First-principles data

An O atom (bonded to 2 Ga and 1 Zn; 3.21 Å from the defect) at an O vacancy holding one H (charge -1; as H on metal; the missing O was bonded to 2 Ga and 2 Zn; nearest metals Ga at 1.1 Å, Ga at 1.7 Å, Zn at 2.3 Å, Zn at 2.4 Å and Zn at 3.5 Å) in amorphous oxide of Ga and Zn in the atomic ratio 1:1 was studied in r2SCAN (remark: not checked against measurements; a learned potential made the glass; metals trap two of the electrons; without the cell's charged background, about 0.2 eV higher per unit of positive charge; with the core hole its sign may differ), where its initial-state contribution to the O 1s binding energy shift from the average over O atoms in the defect-free film equals -0.10 eV and its initial-state O 1s core-level binding energy shift relative to the same atom in the defect-free structure equals -0.22 eV.
Within r2SCAN, an O atom (bonded to 2 Ga and 1 Zn; 3.52 Å from the defect) at an O vacancy (charge +2; the missing O was bonded to 1 In and 3 Ga; nearest metals In at 2.0 Å, Ga at 2.3 Å, Ga at 2.3 Å, Ga at 2.6 Å and Ga at 3.4 Å) in amorphous mixed oxide of indium, gallium and zinc in the atomic proportions 1:2:1 (remark: not checked against measurements; a learned potential made the glass; includes a lasting rearrangement of the glass; without the cell's charged background, about 0.2 eV higher per unit of positive charge; with the core hole its sign may differ) is found to have an initial-state contribution to the O 1s binding energy shift from the average over O atoms in the defect-free film of -0.10 eV and an initial-state O 1s core-level binding energy shift relative to the same atom in the defect-free structure of -0.54 eV.
Within r2SCAN, an O atom (bonded to 3 In and 1 Zn; 3.46 Å from the defect) at interstitial H (charge -1; as a hydroxyl; nearest metals Zn at 2.4 Å, In at 2.5 Å, Zn at 2.8 Å, Zn at 2.8 Å and Zn at 2.9 Å) in amorphous oxide of In and Zn in the atomic ratio 2:1 (remark: not checked against measurements; a learned potential made the glass; it may ionize in a larger cell; metals trap two of the electrons, and in HSE06 such forms are almost never as stable as charge +1; includes a lasting rearrangement of the glass; without the cell's charged background, about 0.2 eV higher per unit of positive charge; with the core hole its sign may differ) is found to have an initial-state contribution to the O 1s binding energy shift from the average over O atoms in the defect-free film of -0.48 eV and an initial-state O 1s core-level binding energy shift relative to the same atom in the defect-free structure of -0.33 eV.
Within r2SCAN, an O atom (bonded to 2 Ga and 1 Zn; 3.57 Å from the defect) at an O vacancy (charge +2; the missing O was bonded to 1 In, 2 Ga and 1 Zn; nearest metals Ga at 1.9 Å, Zn at 2.2 Å, In at 2.3 Å, Ga at 2.4 Å and Ga at 3.5 Å) in amorphous In-Ga-Zn oxide (In:Ga:Zn = 1:4:1) (remark: not checked against measurements; a learned potential made the glass; includes a lasting rearrangement of the glass; without the cell's charged background, about 0.2 eV higher per unit of positive charge; with the core hole its sign may differ) is found to have an initial-state contribution to the O 1s binding energy shift from the average over O atoms in the defect-free film of -0.42 eV and an initial-state O 1s core-level binding energy shift relative to the same atom in the defect-free structure of 0.10 eV.
An O atom (bonded to 1 In and 2 Ga; 3.19 Å from the defect) at an O vacancy (charge 0; the missing O was bonded to 1 In and 2 Ga; nearest metals Ga at 1.5 Å, In at 1.9 Å, Ga at 2.4 Å, Ga at 3.3 Å and Ga at 3.7 Å) in amorphous mixed oxide of indium, gallium and zinc in the atomic proportions 2:3:1 was studied in r2SCAN (remark: not checked against measurements; a learned potential made the glass; with the core hole its sign may differ), where its initial-state contribution to the O 1s binding energy shift from the average over O atoms in the defect-free film equals -0.48 eV and its initial-state O 1s core-level binding energy shift relative to the same atom in the defect-free structure equals -0.03 eV.
Within r2SCAN, an O atom (bonded to 1 In and 2 Ga; 2.66 Å from the defect) at an O vacancy with one H 4.1 Å away (charge +1; as H on metal; the missing O was bonded to 3 Ga; the metals nearest to the vacant site are Ga at 2.2 Å, Ga at 2.6 Å, Ga at 2.9 Å, Ga at 3.1 Å and Ga at 3.1 Å) in amorphous oxide of In and Ga in the atomic ratio 1:5 (remark: not checked against measurements; a learned potential made the glass; without the cell's charged background, about 0.2 eV higher per unit of positive charge; with the core hole its sign may differ) is found to have an initial-state contribution to the O 1s binding energy shift from the average over O atoms in the defect-free film of 0.15 eV and an initial-state O 1s core-level binding energy shift relative to the same atom in the defect-free structure of -0.02 eV.
Within r2SCAN, an O atom (bonded to 4 Zn; 3.11 Å from the defect) at interstitial H (charge -1; as a hydroxyl; nearest metals Zn at 2.5 Å, Zn at 2.5 Å, Zn at 2.6 Å, Zn at 2.7 Å and In at 2.9 Å) in amorphous oxide of In and Zn in the atomic ratio 1:5 (remark: not checked against measurements; a learned potential made the glass; it may ionize in a larger cell; metals trap two of the electrons, and in HSE06 such forms are almost never as stable as charge +1; includes a lasting rearrangement of the glass; without the cell's charged background, about 0.2 eV higher per unit of positive charge; with the core hole its sign may differ) is found to have an initial-state contribution to the O 1s binding energy shift from the average over O atoms in the defect-free film of 0.18 eV and an initial-state O 1s core-level binding energy shift relative to the same atom in the defect-free structure of 0.08 eV.
Within r2SCAN, an O atom (bonded to 1 Ga and 2 Zn; 3.72 Å from the defect) at interstitial H (charge -1; as a hydroxyl; nearest metals Zn at 2.4 Å, Zn at 2.4 Å, Zn at 2.7 Å, Zn at 2.9 Å and Ga at 3.3 Å) in amorphous oxide of Ga and Zn in the atomic ratio 1:2 (remark: not checked against measurements; a learned potential made the glass; metals trap two of the electrons, and in HSE06 such forms are almost never as stable as charge +1; includes a lasting rearrangement of the glass; without the cell's charged background, about 0.2 eV higher per unit of positive charge; with the core hole its sign may differ) is found to have an initial-state contribution to the O 1s binding energy shift from the average over O atoms in the defect-free film of -0.40 eV and an initial-state O 1s core-level binding energy shift relative to the same atom in the defect-free structure of -0.20 eV.
An O atom (bonded to 3 Ga; 2.87 Å from the defect) at an O vacancy holding one H (charge +1; as H on metal; the missing O was bonded to 3 Ga; nearest metals Ga at 1.9 Å, Ga at 2.0 Å, Ga at 2.1 Å, Ga at 3.0 Å and Ga at 3.5 Å) in amorphous oxide of Ga and Zn in the atomic ratio 5:1 was studied in r2SCAN (remark: not checked against measurements; a learned potential made the glass; without the cell's charged background, about 0.2 eV higher per unit of positive charge; with the core hole its sign may differ), where its initial-state contribution to the O 1s binding energy shift from the average over O atoms in the defect-free film equals -0.32 eV and its initial-state O 1s core-level binding energy shift relative to the same atom in the defect-free structure equals -0.21 eV.
An O atom (bonded to 2 In and 1 Ga; to 3 In and 1 Ga without the defect; 3.71 Å from the defect) at interstitial H (charge -1; as a hydroxyl; nearest metals Ga at 2.4 Å, Zn at 2.5 Å, In at 2.6 Å, In at 2.8 Å and In at 2.9 Å) in amorphous mixed oxide of indium, gallium and zinc in the atomic proportions 3:1:1 was studied in r2SCAN (remark: not checked against measurements; a learned potential made the glass; it may ionize in a larger cell; metals trap two of the electrons, and in HSE06 such forms are almost never as stable as charge +1; includes a lasting rearrangement of the glass; without the cell's charged background, about 0.2 eV higher per unit of positive charge; with the core hole its sign may differ), where its initial-state contribution to the O 1s binding energy shift from the average over O atoms in the defect-free film equals 0.06 eV and its initial-state O 1s core-level binding energy shift relative to the same atom in the defect-free structure equals -0.10 eV.
An O atom (bonded to 1 Ga and 2 Zn; 3.20 Å from the defect) at interstitial H (charge -1; as a hydroxyl; nearest metals Zn at 2.3 Å, Zn at 2.5 Å, Zn at 2.8 Å, Zn at 3.0 Å and Zn at 3.4 Å) in amorphous oxide of Ga and Zn in the atomic ratio 1:5 was studied in r2SCAN (remark: not checked against measurements; a learned potential made the glass; metals trap two of the electrons, and in HSE06 such forms are almost never as stable as charge +1; includes a lasting rearrangement of the glass; without the cell's charged background, about 0.2 eV higher per unit of positive charge; with the core hole its sign may differ), where its initial-state contribution to the O 1s binding energy shift from the average over O atoms in the defect-free film equals -0.13 eV and its initial-state O 1s core-level binding energy shift relative to the same atom in the defect-free structure equals -0.10 eV.
Within r2SCAN, an O atom (bonded to 2 Ga and 1 Zn; 3.52 Å from the defect) at interstitial H (charge -1; as a hydroxyl; nearest metals Zn at 2.3 Å, Ga at 2.5 Å, Ga at 3.1 Å, Zn at 3.4 Å and Ga at 3.4 Å) in amorphous oxide of Ga and Zn in the atomic ratio 2:1 (remark: not checked against measurements; a learned potential made the glass; metals trap two of the electrons; without the cell's charged background, about 0.2 eV higher per unit of positive charge; with the core hole its sign may differ) is found to have an initial-state contribution to the O 1s binding energy shift from the average over O atoms in the defect-free film of 0.10 eV and an initial-state O 1s core-level binding energy shift relative to the same atom in the defect-free structure of -0.05 eV.